Calculated properties

r²SCAN gives Mo substituting for Al at the Σ5 (210)[001] symmetric tilt grain boundary in CsCl-type RuAl (0.84 solute atoms per nm²) (remark: the solute's site lies off the boundary plane) a shortest Mo-Ru distance of 2.55 Å, a shortest Mo-Al distance of 2.86 Å and an expansion normal to the boundary, relative to the clean one of 0.02 Å.